aluminum and vanadium co-doped ZrO₂, monoclinic P21/c polymorph, 9.38% and 9.38% of cation sites respectively, fully relaxed, single Zr₂₆Al₃V₃O₆₄ SQS / PBEsol (remark: not checked against measurements; the polar phase is strongly distorted) / relative energy with respect to the ferroelectric Pca2_1 phase: -51.2 meV per formula unit
gas-phase reaction GeCl4 + NH3 → GeCl3(NH2) + HCl / CCSD(T)//PBE0-D3(BJ) (remark: not checked against measurements; the barrier from the reactants' complex may be much higher) / apparent enthalpy barrier of the single step at 298 K, relative to infinitely separated reactants: 72.1 kJ/mol
CH₃CHCH₂ adsorbed on Si-terminated t-WSi₂(112) / rev-vdW-DF2 / shortest C–Si bond length between adsorbate and surface: 1.92 Å / maximum C-H bond length within the adsorbate: 1.11 Å / longest carbon-carbon bond length in the adsorbate: 1.54 Å
Al(CH₃)₃Br + TaBr₄ → Al(CH₃)₂Br + Ta(CH₃)Br₄ reaction with all species adsorbed on Al-terminated Al₃Ta(110) / harmonic transition-state theory on RPBE//rev-vdW-DF2 (remark: only an estimate, as no saddle converged; further bonds break past the saddle) / log10 of the forward rate constant in site⁻¹ s⁻¹ at 200 °C and unit coverages: -9.1 / log10 of the forward rate constant in site⁻¹ s⁻¹ at 300 °C and unit coverages: -5.4 / log10 of the forward rate constant in site⁻¹ s⁻¹ at 400 °C and unit coverages: -2.8 / log10 of the reverse rate constant in s⁻¹ at 300 °C, per site at unit coverages: 1.0
outward diffusion of C at the Rh(110) surface, 1.6 C atoms/nm², from its most stable site 2.15 to 4.3 Å deep to that up to 2.15 Å deep / BEEF-vdW + harmonic transition-state theory on rescaled rev-vdW-DF2 geometries and vibrations / log10 of the rate coefficient in 1/s at 200 °C: -2.9 / log10 of the rate coefficient in 1/s at 300 °C: -0.1 / log10 of the rate coefficient in 1/s at 400 °C: 1.9
Ge-doped polar orthorhombic Hf₀.₅Zr₀.₅O₂ (Pca2₁) with Ge on 6.25% of cation sites, (001) film, +1% biaxial strain, Hf₁₅Zr₁₅Ge₂O₆₄ SQS cell, homogeneous polarization switching via Pbcm with O crossing the cation planes / r2SCAN (remark: the same calculation in r2SCAN+rVV10 missed its lab check; real films switch at far lower fields) / forward intrinsic coercive field (maximum-slope estimate from the switching path): 20.8 MV/cm / intrinsic coercive field for backward switching, from the steepest slope of the energy path: 20.8 MV/cm
the reaction Mo((CH3)3CN)2(N(CH3)2)2(g) + 2 NH3(g) → Mo(s) + 3 HN(CH3)2(g) + 3 CH3NCH2(g) / ωB97M-V with measured sublimation enthalpies (remark: this method missed its lab check) / reaction enthalpy at 298 K: 3.00 eV
the gas-phase reaction NbF2 → NbF + F / a collision-limit estimate on CCSD(T)//PBE0-D3(BJ) (remark: not checked against measurements) / log10 of the upper-bound first-order rate constant (s⁻¹) in the high-pressure limit at 200 °C: -55.5 / log10 of the upper-bound first-order rate constant (s⁻¹) in the high-pressure limit at 300 °C: -43.0 / log10 of the upper-bound first-order rate constant (s⁻¹) in the high-pressure limit at 400 °C: -34.1
rock salt AlN with Yb on 16.7% of the cation sites, stress-free, one quasi-random Al40Yb8N48 cell / r2SCAN+rVV10 / volume/cation: 18.52 Å^3
polar orthorhombic (Pca21) Hf0.5Zr0.5O2 with Al on 3.12% of the cation sites and F on 1.56% of the anion sites, stress-free, one quasi-random Zr16Hf15AlO63F cell / r2SCAN+rVV10 (remark: not checked against measurements) / unit-cell dimension a: 5.255 Å / b lattice parameter: 5.029 Å / unit-cell edge c: 5.061 Å
gas-phase dissociative ionization e⁻ + HfCl(OMe)2 → HfCl(OMe)⁺ + OCH3 + 2 e⁻ / PBE0-D3(BJ)//ωB97X-D3(BJ) (remark: not checked against measurements) / thermodynamic threshold (T = 0 K): 11.70 eV
bare (001) face of TiSi₂ in the C54 structure (Strukturbericht notation), reaction MoO2Cl2 → MoO2Cl* + Cl* at a full inhibitor layer of 3-hexyne (bound by hexyne → C6H9* + H*; 2.6 per nm²), less one molecule per cell,, in-plane cell area 1.57 nm² / optB88-vdW//r2SCAN+rVV10 (remark: not checked against measurements; its electronic state is in doubt; the slab has a lower form) / transition-state energy relative to the separated reactants: -3.27 eV / reaction barrier from the adsorbed state: 1.23 eV / reaction energy from the separated reactants to the adsorbed products: -3.54 eV
gas-phase dissociative electron attachment e⁻ + SiHEt2 → SiHEt + C2H5⁻ / r2SCAN-D4//ωB97X-D3(BJ) (remark: not checked against measurements) / thermodynamic threshold (T = 0 K): 3.05 eV
bare (110) face of tungsten, bis(ethylcyclopentadienyl)ruthenium adsorbed on a full inhibitor layer of butanethiol (bound by BuSH → C4H9* + S* + ½ H2; 2.7 per nm²), less one molecule per cell,, 1.48 nm² slab cell, gas phase at 10 Pa / transition-state theory on rev-vdW-DF2//r2SCAN+rVV10 (remark: not checked against measurements; with estimated vibrations) / log10 of the fractional coverage of physisorbed or chemisorbed intact molecules in equilibrium with the gas at 250 °C, not counting reactions: 0.0
the gas-phase reaction Al(acac)3 → Al(acac)2 + acac, acac: acetylacetonato / a collision-limit estimate on ωB97M(2)//PBE0-D3(BJ) (remark: not checked against measurements; the program warned about an electronic state) / log10 of the upper-bound first-order rate constant (s⁻¹) in the high-pressure limit at 200 °C: -30.5 / log10 of the upper-bound first-order rate constant (s⁻¹) in the high-pressure limit at 300 °C: -21.4 / log10 of the upper-bound first-order rate constant (s⁻¹) in the high-pressure limit at 400 °C: -15.0
bare Ru(0001) versus amorphous SiO2 with 4.1 OH per nm², initial uptake of (benzene)(1,3-cyclohexadiene)ruthenium after the inhibitor (dimethylamino)trimethylsilane (100 Pa; a full layer wherever it stays), precursor at 10 Pa / transition-state theory on rev-vdW-DF2//r2SCAN+rVV10 (no better than guessing on published processes) (remark: this method missed its lab check on sticking probabilities; first steps on ideal surfaces, not a film's selectivity; one patch of a glass that a learned potential made; the limits are for a further step that takes 1 s or no time; the slab has a lower form; this approach missed its lab check on selectivity; uptake on Ru(0001) may be too high; uptake on SiO2 is rough) / minimum log10 ratio of the uptake rate on Ru(0001) to that on SiO₂ at 150 °C: 39.6 / minimum log10 ratio of the uptake rate on Ru(0001) to that on SiO₂ at 250 °C: 32.1 / upper limit of log10 of the uptake rate on Ru(0001) over that on SiO₂ at 150 °C: 49.3 / upper limit of log10 of the uptake rate on Ru(0001) over that on SiO₂ at 250 °C: 42.6